DFT results

In experiments on Fe2CrAl (L21, Fm-3m), the saturation moment per atom is 0.417 μB (4.2 K).
Task: estimate the r2SCAN result for Fe2CrAl [F-43m].
Answer: largest atomic moment 2.85 μB, magnetisation 0.40 T, size of the spin polarisation at Fermi level 31 % and lead of parallel spins over the best other order -103 meV per magnetic atom

Q: What does r2SCAN+rVV10 give for tetragonal B1 Cu1 Hg2 S4 [I-4, No. 82]?
A: The energy of formation is -0.32 eV per atom.

Q: What does HSE06 give for trigonal Mg2 N2 Sr1 [P-3m1, No. 164] (carriers: electrons)?
A: The electron mass in HSE06 without spin-orbit coupling, in the lightest direction is 0.21 mₑ, the electron mass in HSE06 without spin-orbit coupling, in the heaviest direction is 0.27 mₑ, the assured density-of-states mass of the electrons in HSE06 without spin-orbit coupling is 0.23 mₑ, the complexity factor of the electrons in HSE06 without spin-orbit coupling is 1.0, the assured complexity factor of the electrons in HSE06 without spin-orbit coupling is 1.0 and the least vertical distance from the electrons' band to the next, near its edge, in HSE06 without spin-orbit coupling is 2.34 eV.

Q: What does Boltzmann equation in PBEsol give for monoclinic Sn5 Te6 [C2/m, No. 12] (temperature: 300)?
A: The mean width of the phonons, as a share of their frequency, at 300 K by the Boltzmann equation in PBEsol is 2.94 %.

Q: What does HSE06 with spin-orbit coupling where it matters, at 300 K give for monoclinic Al3 Ga1 N4 [Pm, No. 6]?
A: The density-of-states mass of the holes in HSE06 is 2.50 mₑ.

Q: What does r2SCAN give for Cr2UO6 [P-31m]?
A: The largest atomic moment is 2.29 μB, the magnetisation is 0.00 T and the lead of parallel spins over the best other order is -50 meV per magnetic atom.

Q: What does r2SCAN+U, quasi-harmonic to first order give for tetragonal Cr2 Mo1 O6 [P4_2/mnm, No. 136]?
A: The mean linear thermal expansion at 300 K by r2SCAN+U is 4.4 10⁻⁶/K, the mean linear thermal expansion from 300 to 1000 K by r2SCAN+U is 5.8 10⁻⁶/K, the mean Grüneisen parameter at 300 K by r2SCAN+U is 1.00 and the thermal pressure coefficient at 300 K by r2SCAN+U is 2.87 MPa/K.

Task: estimate the r2SCAN, at 300 K with vibrations result for Ga2SiO5 [Pnnm].
Answer: volume at 300 K with vibrations by r2SCAN 11.78 Å³ per atom

Q: What does the bands' velocities (r2SCAN, with PBEsol's spin-orbit correction) give for tetragonal Hf2 N2 Ni1 [I4/mmm, No. 139]?
A: The plasma energy in r2SCAN, with any correction for spin-orbit coupling is 4.93 eV.

Task: estimate the r2SCAN result for tetragonal Au1 K1 Sn1 [I4/mmm, No. 139].
Answer: bulk modulus 27 GPa

Task: estimate the r2SCAN+rVV10 result for the (110) surface of CuInSnS4 [Imma].
Answer: ionization potential 5.70 eV

Task: estimate the Boltzmann equation in the hybrid HSE06, with Cd's mass set to 65.4 result for monoclinic Ag1 Cd2 In1 S4 [Cm, No. 8] (temperature: 300, mass of: Cd, mass: 65.4).
Answer: share of the lattice thermal conductivity that is tunnelling between modes at 300 K by the Boltzmann equation in HSE06, with one element's mass changed 4.67 %, share of the heat-carrying phonons' scattering that is by four-phonon collisions at 300 K by the Boltzmann equation in HSE06, with one element's mass changed 29.3 %, free path beyond which half of the heat is carried at 300 K by the Boltzmann equation in HSE06, with one element's mass changed 35.1 nm, lattice thermal conductivity along a at 300 K by the Boltzmann equation in HSE06, with one element's mass changed 1.86 W/(m K), lattice thermal conductivity along b at 300 K by the Boltzmann equation in HSE06, with one element's mass changed 2.57 W/(m K) and lattice thermal conductivity along c at 300 K by the Boltzmann equation in HSE06, with one element's mass changed 1.94 W/(m K)

Q: What does r2SCAN give for C11b Zr2Pd?
A: The calculated band gap is 0.00 eV.

Q: What does r2SCAN give for orthorhombic Ca1 Hg2 S1 Se2 [Cmc2_1, No. 36]?
A: The electronic permittivity by r2SCAN is 8.33.

Task: estimate the r2SCAN result for tetragonal W2B (ditungsten boride) [I4/m, No. 87].
Answer: net moment 0.00 μB per atom

Task: estimate the Meep, on r2SCAN result for monoclinic SrAs3 (strontium triarsenide) [C2/m, No. 12].
Answer: contrast of the mask's dense lines 93.6 % and mask's difference in best focus between two pitches 9.0 nm